DFT results

Ru(0001) slab with H adatoms in threefold fcc sites at full monolayer coverage, surface Ru atom (bonded to 2 H and 9 Ru; level with the adsorbate-free surface's top heavy atom; one of 3 alike) beside reacted Ta(NMe2)5 (turned into C10H31N5Ta (with H from the slab, with no bond to the surface)), θ = 0.99 nm⁻² by r2SCAN ΔSCF on r2SCAN+rVV10 geometries (remark: its lab check passed, but had no case like this; other products may be lower) → Ru 3d5/2 XPS peak position on a Fermi-referenced binding-energy scale calibrated with one measured line 279.72 eV, ruthenium 3d5/2 core-electron binding energy shift (ΔCEBE) from the same level in the substrate -0.28 eV, Ru 3d5/2 BE shift from the substrate line (initial-state part only) -0.22 eV, Ru 3d5/2 final-state shift vs. the substrate line -0.06 eV